Computed values

According to r²SCAN, B substituting for Si neighboring the C self-interstitial (B_Si–C_i) in 4H-SiC [P6_3mc, hexagonal] (4H polytype, charge 0, Cs symmetry, local vibrational mode: the 3rd highest of 5) has a harmonic vibrational frequency shift on substituting ¹³C for the defect's ¹²C of -21.2 1/cm. At the r²SCAN level, Ca on Hf's site next to N on O's site in monoclinic HfO2 [P21/c] (charge 0, at a 3-fold site of O, C1 symmetry, local vibrational mode: the only one, mainly a stretch of O-N) (remark: its lab check passed, but had no case like this) shows a Δω_harm (¹⁴N → ¹⁵N at the defect N) of -16.4 1/cm and a ¹⁶O → ¹⁸O isotope shift of the harmonic frequency for an O atom 1.38 Å from the defect N atom of -28.4 1/cm. According to r²SCAN, a substitutional Sn dopant neighboring a H interstitial (Sn_Si–H_i) in diamond cubic Si (charge +1, Cs symmetry, local vibrational mode: the highest of 2, mainly a stretch of Si-H) (remark: rough, as the stretch pulls hard on its neighbours) has a H→D isotope shift of the defect's harmonic vibrational frequency of -619.8 1/cm and a H/D wavenumber ratio in the harmonic approximation on deuteration of the defect of 1.403. According to r²SCAN, Y substituting for Al neighboring a H interstitial (Y_Al–H_i) in sapphire (Al2O3) (charge -1, C3 symmetry, local vibrational mode: the 2nd highest of 2, a bend or wag of H across its bonds to Al and Y, 2-fold degenerate) has a H→D isotope shift of the defect's harmonic vibrational frequency of -306.2 1/cm and a H/D wavenumber ratio in the harmonic approximation on deuteration of the defect of 1.337.